Al4Co5 (space group I4/mmm) by DFT (r2SCAN) (remark: doubtful: the cell is unstable against strain in DFT) → arithmetic mean of the Voigt and Reuss shear moduli 96.18 GPa, E_VRH 239.9 GPa, elastic tensor component C11 225.8 GPa, elastic tensor component C12 136.3 GPa, elastic tensor component C13 114.2 GPa, elastic tensor component C33 243.1 GPa
CaBi2O6 (space group P-31m), +1% biaxial strain in the (10-10) plane by DFT (PBEsol) → total energy per atom referenced to zero strain 0.913 meV/atom, average in-plane normal stress (+ tensile, − compressive) 1.253 GPa
orthorhombic Ti2N2S (space group Cmc21), uniaxially strained by +2% along [001] by DFT (PBEsol) → volume per atom 17.9 Å^3/atom
monoclinic Hf2TiS5Se (space group Cm) by r²SCAN+rVV10 → calculated bandgap 0.67 eV